crystal, space group, case, method, remark, result
CoNiBe2, Fm-3m, -, r2SCAN, -, magnetic moment per atom 0.00 Bohr magnetons per atom
Zr3Si2, P4/mbm, (211) surface plane, r2SCAN, -, surface energy 1.98 J m-2
AgInW2O8, P2/c, -, r2SCAN, -, r2SCAN-calculated ε_inf 4.73
Ca4Fe14O25, R32, (11-20) surface plane, r²SCAN+U, -, surface energy 0.97 J m-2
Ga4Sb3As, P6_3mc, -, r²SCAN+rVV10, -, magnetic moment per atom 0.00 Bohr magnetons per atom
Sc2NiGe6, Cmmm, -, r2SCAN, -, elastic shear modulus 58 GPa; elastic modulus (E) 144 GPa
CsB2C4N, Amm2, -, r²SCAN+rVV10, -, average volume per atom 14.6 Å³ per atom
Ca2ErTaO6, Pc, -, r2SCAN, 4f moments left out, magnetic moment per atom 0.00 Bohr magnetons per atom
Ba2IrO6, Fm-3m, (331) surface, r2SCAN, -, surface energy 0.41 J m-2
Mg2Fe3Ni9P7, P-6, -, r2SCAN, -, elastic shear modulus 64 GPa; elastic modulus (E) 169 GPa
CuGa3P2Se2, P-4m2, -, derived from a search for surface states (r²SCAN), -, surface-to-bulk band gap ratio (semilocal DFT) 100 %
orthorhombic NiSi, Pnma, -, revTPSS, -, magnetic moment per atom 0.00 Bohr magnetons per atom
GdAg12Cd5GaSn5Te12Se12, P1, -, r²SCAN+rVV10, -, theoretical density 6.00 g/cc; energy relative to competing phases 78 meV per atom; atomization energy per atom 3.10 eV per atom
MnWO4, P2/c, "(010) surface, slab: large", the study of adsorption in HSE06+D4 (starting from r²SCAN's structures), -, OH adsorption energy (HSE06+D4) 0.94 eV
Hf5Hg3N3, R3m, (0001) surface, r2SCAN, -, surface energy 0.95 J m-2
Li2InRhF8, P2_12_12, -, r2SCAN, -, ⟨γ⟩_Wulff 0.67 J m-2; largest {hkl} Wulff area fraction 36 %; crystal elongation from the Wulff construction 1.12; 5 nm particle formation energy -2.540 eV per atom